First-principles data

1. cubic ZrTi7N8 (Fm-3m, No. 225), Sb as a dilute alloying solute: r2SCAN meta-GGA heat of solution of Sb on N's site 6.53 eV, heat of solution of Sb on N's site at saturation 7.18 eV, change of volume by one atom of Sb on N's site 21.6 Å³